DFT results

CuPt-ordered GaAlAs₂(01-18), GaAlAs₂-terminated, with GaAlAs₂ beneath, from the bulk band edges by HSE06 hybrid DFT → ionization potential (IP) 5.50 eV